Calculated properties

amorphous In-Zn mixed oxide with a molar In-to-Zn ratio of 2:1, Zn atom (bonded to 5 O; 3.45 Å from the defect) at interstitial H (charge -1; as a hydroxyl; nearest metals In at 2.4 Å, In at 2.5 Å, In at 2.6 Å, Zn at 2.6 Å and In at 2.9 Å) / LAK on r2SCAN geometries (remark: such values missed their lab check; a learned potential made the glass; the structure isn't a minimum in HSE06; it may ionize in a larger cell; metals trap two of the electrons, and in HSE06 such forms are almost never as stable as charge +1; includes a lasting rearrangement of the glass; the sign means little, as η is near 1) / electric quadrupole interaction constant C_Q(⁶⁷Zn) -9.6 MHz
amorphous In-Zn mixed oxide with a molar In-to-Zn ratio of 1:1, Zn atom (bonded to 4 O; 3.88 Å from the defect) at an O vacancy holding two H (charge 0; as two H on metals; the missing O was bonded to 3 In and 1 Zn; nearest metals Zn at 1.9 Å, In at 2.1 Å, In at 2.2 Å, In at 2.8 Å and In at 3.0 Å) / r2SCAN (remark: such values missed their lab check; a learned potential made the glass) / electric quadrupole interaction constant C_Q(⁶⁷Zn) 12.6 MHz / quadrupolar asymmetry 0.89
amorphous Ga-Zn oxide (Ga:Zn = 2:1), Zn atom (bonded to 4 O; to 3 O without the defect; 3.92 Å from the defect) at interstitial H (charge +1; as a hydroxyl; nearest metals Ga at 2.4 Å, Zn at 2.5 Å, Ga at 2.6 Å, Ga at 3.0 Å and Ga at 3.1 Å) / HSE06 on r2SCAN geometries (remark: such values missed their lab check; a learned potential made the glass) / electric quadrupole interaction constant C_Q(⁶⁷Zn) 15.0 MHz
amorphous In-Zn oxide (In:Zn = 1:3), Zn atom (bonded to 4 O at 1.93 to 2.00 Å), defect-free, quenched sample 7 / HSE06 on r2SCAN geometries (remark: such values missed their lab check; a learned potential made the glass) / electric quadrupole interaction constant C_Q(⁶⁷Zn) 17.7 MHz
amorphous mixed oxide of indium, gallium and zinc in the atomic proportions 2:1:3, Zn atom (bonded to 4 O; 2.93 Å from the defect) at an O vacancy holding one H (charge +1; as H on metal; the missing O was bonded to 4 In; nearest metals In at 2.1 Å, In at 2.2 Å, In at 2.4 Å, In at 2.7 Å and Zn at 3.0 Å) / r2SCAN (remark: such values missed their lab check; a learned potential made the glass) / electric quadrupole interaction constant C_Q(⁶⁷Zn) 21.9 MHz / quadrupolar asymmetry 0.34
amorphous In-Ga-Zn oxide (In:Ga:Zn = 1:1:2), Zn atom (bonded to 3 O; to 4 O without the defect; 1.72 Å from the defect) (the lower in coupling of 2 such) at an O vacancy (charge 0; the missing O was bonded to 1 Ga and 3 Zn; nearest metals Ga at 1.4 Å, Zn at 1.7 Å, Zn at 1.7 Å, Zn at 2.3 Å and Zn at 3.3 Å) / r2SCAN (remark: such values missed their lab check; a learned potential made the glass) / electric quadrupole interaction constant C_Q(⁶⁷Zn) 10.0 MHz / quadrupolar asymmetry 0.84
amorphous Ga-Zn oxide (Ga:Zn = 1:2), Zn atom (bonded to 3 O and 1 H; to 4 O without the defect; 1.70 Å from the defect) at an O vacancy holding one H (charge -1; as H on metal; the missing O was bonded to 4 Zn; nearest metals Zn at 1.7 Å, Zn at 2.0 Å, Zn at 2.3 Å, Zn at 2.7 Å and Zn at 3.3 Å) / r2SCAN (remark: such values missed their lab check; a learned potential made the glass; it may ionize in a larger cell; metals trap two of the electrons, and in HSE06 such forms are almost never as stable as charge +1; includes a lasting rearrangement of the glass) / electric quadrupole interaction constant C_Q(⁶⁷Zn) 21.5 MHz / quadrupolar asymmetry 0.19
amorphous In-Zn mixed oxide with a molar In-to-Zn ratio of 1:2, Zn atom (bonded to 3 O at 1.89 to 1.93 Å), defect-free, quenched sample 7 / HSE06 on r2SCAN geometries (remark: such values missed their lab check; a learned potential made the glass) / electric quadrupole interaction constant C_Q(⁶⁷Zn) 52.1 MHz